Simulation summary

Formula & Space group & Case & Method & Remark & Result \\
\hline
Zr₄CN₃ & P3m1 & - & r2SCAN & - & ΔE_f -1.70 eV per atom \\
Sr₂Fe₃Al₉ & Cmcm & - & r2SCAN & - & ΔE_f -0.14 eV per atom \\
TaMoN & P4/nmm & - & r2SCAN & - & magnetic moment 0.00 μB per atom \\
InSn₅Sb₆ & P3m1 & - & r2SCAN+rVV10 & - & bulk elastic modulus 45 GPa \\
KNa₂PO₄ & Pna2₁ & - & r2SCAN & without LO-TO splitting & highest phonon wavenumber at q = 0 (without LO–TO splitting) 1092 cm⁻¹ \\
Cs₄ZnGa₂SnTe₈ & Cc & - & Boltzmann equation in r2SCAN & - & wave-like tunneling fraction of the lattice thermal conductivity at room temperature from the Boltzmann transport equation with r2SCAN 43.96 %; r2SCAN Boltzmann-transport lattice thermal conductivity anisotropy (highest/lowest direction) at room temperature 1.82; minimum principal component of κ_ph(300 K) from the BTE at the r²SCAN level 0.17 W/(m K); mean fractional phonon linewidth at room temperature from r²SCAN Boltzmann transport calculations 6.09 %; lattice thermal conductivity (κ_xx + κ_yy + κ_zz)/3 at room temperature in r2SCAN 0.26 W/(m K) \\
Ag₃Sn₂Ge₃P₆ & I-43m & temperature: 900, bands: hse06, carriers: electrons, doping: 19 & strained cells' levels (r2SCAN, without spin-orbit coupling) & - & deformation potential constant E_1 for electrons 1.9 eV \\
PH4Br & P4/nmm & (112) surface & r2SCAN+rVV10 & - & γ_surf 0.39 J/m^2 \\
Cs₂LuGaO₄ & Cc & - & r2SCAN & - & density 5.61 g/cc; energy above the lowest-energy combination of other phases 40 meV atom⁻¹; cohesive energy (E_coh) 4.90 eV per atom \\
RhPtAl₂(221) surface & Fm-3m & - & PBEsol & - & electron work function 4.62 eV \\
wurtzite magnesium oxide & P6₃mc & - & r2SCAN & - & piezoelectric d coefficient for hydrostatic loading 10.8 pC/N; algebraically smallest principal piezoelectric strain constant under a polar-axis field -16.4 pC/N; highest piezoelectric charge constant in shear 47.3 pC/N; maximum thickness-shear mode (TSM) coupling k² 45.9 % \\
AlWO₄ & C2/m & temperature: 300 & Boltzmann equation in r2SCAN & - & orientation-averaged phonon thermal conductivity at room temperature from r²SCAN Boltzmann transport calculations 33.20 W/(m K); minimum principal component of κ_ph(300 K) from the BTE at the r²SCAN level 19.61 W/(m K); r2SCAN Boltzmann-transport lattice thermal conductivity anisotropy (highest/lowest direction) at room temperature 2.34; mean fractional phonon linewidth at room temperature from r²SCAN Boltzmann transport calculations 0.86 %; wave-like tunneling fraction of the lattice thermal conductivity at room temperature from the Boltzmann transport equation with r2SCAN 1.39 % \\
HgSbF₆ & P-1 & - & r2SCAN+rVV10 & - & largest atomic magnetic moment 0.30 Bohr magnetons; spontaneous magnetization 0.00 T; lowest energy among non-FM spin configurations, referenced to FM -46 meV per magnetic atom \\
Y₂MgBe₂Si₂O₁₀ & P2₁/c & temperature: 300 & Boltzmann equation in PET-MAD, on a structure that the potential relaxed and DFT didn't & - & average phonon thermal conductivity at room temperature from Boltzmann transport with an ML potential 6.55 W/(m K); BTE-calculated κ_latt in the direction of easiest heat flow at room temperature (ML interatomic potential) 7.90 W/(m K); lattice contribution to the thermal conductivity at room temperature, minimized over direction (Boltzmann equation, ML interatomic potential) 5.21 W/(m K); lattice thermal conductivity anisotropy ratio κ_max/κ_min at room temperature (BTE, machine-learned potential) 1.52; κ_L,avg (300 K, isotopically pure, BTE, MLIP) 6.57 W/(m K); mean relative phonon linewidth at room temperature (BTE, machine-learning potential) 1.28 % \\
AgPbF₃ & Pnma & - & r2SCAN+rVV10 & - & magnetic moment 0.00 μB per atom \\
SnSi₂O₆ & C2/c & - & r2SCAN & - & volume 12.1 Å³/atom \\